r2SCAN+D3(BJ) predicts that a sheet of NbSn3S8 (P2/m) (1 layer) has a work function of 5.77 eV. In the lab, Fe3O4 (Fd-3m) shows an ordered moment of 4 μB (powder, for Fe, 298 K, A (tetrahedral) site, room temperature uncertain). HSEsol predicts that iron oxide (Fe3O4) (No. 38) has a largest spin moment on one atom of 3.963 μB. hybrid DFT (HSE06) predicts that germanium at the tin position (Ge_Sn) in stannite-type Cu2CdSnSe4 (substitution level 1/4) (remark: doubtful: it includes the strain energy of another functional's geometry) has a substitution energy of 0.29 eV. BEEF-vdW gives vanadium at the cadmium position in wurtz-stannite Ag2CdSiS4 (substitution level 1/4) (remark: doubtful: it includes the strain energy of another functional's geometry) a substitution energy of 0.63 eV. DFT (PBEsol) predicts that the (11-20) surface plane of scandium niobium carbide (ScNbC2) (No. 194) (8.0 Å thin film) has a work function of 3.63 eV. SCAN+rVV10 gives Rb2Mg2BiAs (Imma) a mean electron mass of 0.11 electron masses. HISS+SOC gives the (010) surface plane of beryllium mercury zinc selenide (Be2HgZnSe4) (No. 8) (9.7 Å thin film) a calculated band gap of 2.91 eV. rev-vdW-DF2 predicts that rhenium at the palladium position (Re_Pd) (site 1 of 2) in D022 NbPd3 (substitution level 1/27) has a density of states within about 0.4 eV of the Fermi level of 0.574 states/eV per atom. MACE-MPA-0 (machine-learned potential) gives Hf3Cr3AsP2 (No. 189) a bulk modulus of 174 GPa. DFT (PBEsol) gives a neutral Cu vacancy (site 3 of 3) in AgCu2 (C2/m) (36-atom cell) (remark: doubtful: it relaxed to a cell whose proportions differ from the given one's by over 8%) a density of states within about 0.4 eV of the Fermi level of 0.306 states/eV per atom. DFT (PBEsol) predicts that the (100) surface of Au6Ag2Zn3 (C2/m) (9.2 Å film) has a surface energy of 1.19 J/m². HSE06+D3(BJ) predicts that a neutral sulfur-site vacancy (V_S) (site 2 of 4) in Pt2S2SeTe (No. 8) (36-atom supercell, referenced to the pure elements) (remark: doubtful: it includes the strain energy of another functional's geometry) has a defect formation energy of 2.21 eV. DFT (r2SCAN) gives the (11-20) surface plane of magnesium beryllium phosphide (MgBe2P2) (No. 164) (10.9 Å thin film) an ionization potential of 4.90 eV. hybrid DFT (HSE06) predicts that zirconium at the mercury position (Zr_Hg) in Cu2HgSiS4 (No. 31) (substitution level 1/4) has a substitution energy of -1.27 eV. hybrid DFT (HSE06) predicts that the (100) surface plane of Fe-Ir compound Fe2Ir (No. 12) (16.7 Å thin film) (remark: doubtful: it includes the strain energy of another functional's geometry) has a surface energy of 2.61 J/m². DFT (r2SCAN) gives the (010) surface of Sr2CuGe2 (C2/m) (8.7 Å film) a density of states within about 0.2 eV of the Fermi level of 0.562 states/eV per atom.